DFT results

[r2SCAN] Pd8Se (I4/mmm): unscreened free-electron (Drude) plasma energy = 3.96 eV, minimum principal-axis bare plasma energy ħω_p,min = 3.77 eV, energy of the lowest-lying plasmon = 23.59 eV, LSPR quality factor −ε′/ε″ (λ = 633 nm) = 0.90, fraction of incident sunlight absorbed by an opaque specimen = 26 %, light transmittance τv of a 10 nm layer = 23 %
[r2SCAN] Ca2MgO3 (Immm): splitting of the top two valence bands = 0.00 eV